Q: What does RPBE//rev-vdW-DF2 give for the reaction CH3C(CH)O* + O* → CH3C(C)O* + OH* on Ru(10-15) (remark: not checked against measurements)?
A: The energy of reaction with all species adsorbed separately is -0.40 eV.